First-principles data

With hybrid DFT (HSE06), we obtain for the Ag_{Ta} defect in LiNbO3-type lithium metatantalate (μ_i = μ_i(pure element) for every species) (remark: a hybrid suits this metal reservoir poorly; not checked against measurements) a formation energy E_f of the defect with charge -2 for a Fermi level at the top of the valence band of 18.07 eV, a formation energy E_f of the defect with charge -3 for a Fermi level at the top of the valence band of 20.58 eV and a formation energy E_f of the defect with charge -4 for a Fermi level at the top of the valence band of 23.85 eV.
With r²SCAN with HSE06 band edges, we obtain for a vanadium atom occupying a gallium lattice site in zinc-blende gallium monophosphide in #216 (at the chemical-potential limit giving the lowest formation energy, Δμ(V) = -1.72 eV, Δμ(Ga) = -0.93 eV (elemental references)) (remark: not converged with the cell's size; not checked against measurements) a formation energy E_f of the defect with charge +1 for a Fermi level at the top of the valence band of 1.44 eV.